Simulation summary

- BaCoIrAs2 (space group F222): LDA (remark: doubtful: it includes the strain energy of another functional's geometry) enthalpy of mixing ΔH_mix from the I4/mmm end members BaIr2As2 and BaCo2As2 16.86 meV/atom